First-principles data

[HSE06-D3(BJ)//r²SCAN+rVV10 with a CCSD(T) cluster correction] α-cristobalite SiO2(101) with 4.9 single silanols per nm², reaction O-H* + AlHMe2 → O-AlMe2* + H2 (first ligand exchange), 1.63 nm² cell (remark: not checked against measurements): adsorption energy E_ads of the reactant (negative = exothermic) = -1.34 eV, energy of reaction ΔE_r (reactants and products both separated) = -2.22 eV, energy change on going from infinitely separated reactants to surface-bound products, before any desorb = -2.27 eV, E_des of the gas-phase product = 0.05 eV
[RPBE//r²SCAN+rVV10] H-saturated Si(100)-(2×1) dimer surface, one H per dimer atom, reaction Si-H* + SiH2(NEt2)2 → Si-SiH2(NEt2)* + HNEt2 (ligand exchange on a hydrogen-ended surface), 1.18 nm² cell (remark: not checked against measurements): E_ads before reaction (negative = bound) = 0.50 eV, E_rxn (separated products vs. separated reactants) = 0.31 eV, reaction energy from separated reactants to separated products, best site found = 0.29 eV
[RPBE//r²SCAN+rVV10] amorphous Si3N4 with 4.3 NH2 and 4.3 NH per nm², etch step (*N)3SiF + H2O(g) → (*N)2SiF(OH) + *NH (H2O breaking the Si-N back bond), at a site where one Si atom starts bonded to F at 1.59, N at 1.73, N at 1.76, N at 1.78 Å, 1.16 nm² cell (remark: not checked against measurements; one patch of a glass that a learned potential made; one site of one small amorphous model; the surface is metastable, as it has a lower form): E_ads before reaction (negative = bound) = -0.21 eV
[HSE06-D3(BJ)//r²SCAN+rVV10 with a ωB97M-V cluster correction] (OH + H)/Si0.5Ge0.5(100) (one Si–OH and one Ge–H per dimer, alternate sides of the row), etch step (*Ge)(*GeH)(*Si)Si(OH) + HF(g) → (*Ge)(*GeH)SiF(OH) + *SiH (HF breaking the Si-Si back bond), at the Si that starts bonded to O at 1.66, Si at 2.36, Ge at 2.40 and Ge at 2.47 Å, whose 2.36 Å bond breaks, 1.22 nm² cell (remark: not checked against measurements; one random arrangement of the alloy): adsorption energy E_ads before reaction (negative = exothermic) = -0.68 eV, reaction energy from separated reactants to product = -1.07 eV
[rev-vdW-DF2//r²SCAN+rVV10] uncovered amorphous Al2O3 surface, ligand transfer O* + SO2Cl2 → O-SO2Cl* + Cl*, which hands Cl to a top Al atom (originally bonded to 3 O), 1.11 nm² cell (remark: not checked against measurements; one patch of a glass that a learned potential made): E_ads before reaction (negative = bound) = -0.75 eV, reaction energy from the separated reactants to the product = -2.31 eV, product energy relative to the isolated reactants, at the most favourable site found = -2.39 eV